Within LDA, Sr₂RhCdN [No. 123] (+1% uniaxial strain along [001]) is found to have a computed band gap of 0.00 eV.
Within r2SCAN-L, A15 Zr₃Sn [No. 223] is found to have a computed band gap of 0.00 eV. In experiments on it, the band gap is 0 eV (A15, a metal, no gap).
CO₂ [No. 136] (at 4 GPa) was studied in HSE06+D3, where its computed band gap equals 8.51 eV.
Within B3LYP, Sr2Mg2SiGe [Pmc21] (on the lattice of Ba2Mg2SiGe) is found to have a computed band gap of 0.88 eV.
Within DD-RSH-CAM, C₄H₁₂I₆O₄Ta₂ [No. 2] is found to have a computed band gap of 3.37 eV.
Within PBEsol, In₅AgSeS₇ [No. 160] is found to have a computed band gap of 0.00 eV.
BaNa₂GeSSe₃ [No. 35] was studied in r2SCAN, where its computed band gap equals 2.14 eV.
Within HSE06, EuZnIn [No. 44] is found to have a computed band gap of 0.00 eV.
Ge₃SnSeTe₃ [No. 160] was studied in HSE06, where its computed band gap equals 0.74 eV.
CrSi [No. 14] (-3% uniaxial strain along [100]) was studied in MGGAC, where its computed band gap equals 0.00 eV. Experimentally, unstrained CrSi (P213) has a band gap of 0 eV (metallic, no gap).
Ca₂TeCl₂ [No. 164] was studied in DD-r2SCANH, where its computed band gap equals 4.36 eV.
Within HLE16, MgCoO₂ [No. 47] is found to have a computed band gap of 0.00 eV.
CaGe₄O₉ [No. 5] (+1% biaxial strain in the (010) plane, other dimensions held) was studied in GW (G0W0 from r2SCAN), where its computed band gap equals 5.63 eV.
Within TM, Be₅Fe [No. 216] (-1.5% uniaxial strain along [001]) is found to have a computed band gap of 0.00 eV.
Within PBEsol, In₂Ga₂Sn₃ [No. 2] is found to have a computed band gap of 0.00 eV.
Within r2SCAN-L, Hg3CdS2Se2 [R-3m] (on the lattice of Pb3CdS2Se2) is found to have a computed band gap of 0.00 eV.
Within PBEsol+DMFT, Ti₂Fe₂In [No. 127] is found to have a computed band gap of 0.00 eV.
Within PBEsol, BeCuGaSe3 [Cm] (Cm order with 57% unlike pairs) (remark: doubtful: it relaxed to a cell whose proportions differ from the given one's by over 8%) is found to have a computed band gap of 0.00 eV.
GeS₂ [No. 122] (+2% biaxial strain in the (100) plane, other dimensions held) was studied in DD-RSH-CAM, where its computed band gap equals 4.52 eV. Experimentally, unstrained GeS2 (amorphous) has an optical gap of 3.07 eV (298 K, Tauc gap).
HfZr₄Zn₅ [No. 123] was studied in vdW-DF, where its computed band gap equals 0.00 eV.
Within r2SCAN, B₂Al₄As₅P [No. 156] is found to have a computed band gap of 0.62 eV.
Sc3IrO6 [R-3] (+1% biaxial strain in the (0001) plane) was studied in LAK, where its computed band gap equals 2.60 eV.
Within BLYP, Ba₂MoWO₆ [No. 225] is found to have a computed band gap of 0.00 eV.
Pb₃ZrTi₂O₉ [No. 123] (at 1.5 GPa) was studied in r2SCAN, where its computed band gap equals 1.99 eV.